Computed values

## RbInH2 in Cmcm
HSE06 results
magnetic moment: 0.00 μB/atom

## KLiWO4 in P63
r2SCAN results
volume per atom: 17.4 Å3/atom